Computed values

| Crystal | System | Theory | N kinetic energy perpendicular to the surface at 4.65 fs [eV] | N kinetic energy perpendicular to the surface at 9.81 fs [eV] | N kinetic energy perpendicular to the surface at 14.86 fs [eV] | N kinetic energy perpendicular to the surface at 23.07 fs [eV] | N kinetic energy perpendicular to the surface at 32.5 fs [eV] | N kinetic energy perpendicular to the surface at 52.29 fs [eV] |
|---|---|---|---|---|---|---|---|---|
| surface obtained by adding 8.4 O atoms per nm² to the bare (100) face of TiN | recoil ejection of N from the surface, one trajectory with 10.14 eV imparted along the outward normal to N lying 2.26 Å below the uppermost atom and held to the surface by 3 N-Ti bonds, 0.71 nm² surface cell at 0 K | r2SCAN molecular dynamics | 8.91 | 6.44 | 4.40 | 2.38 | 1.12 | 0.21 |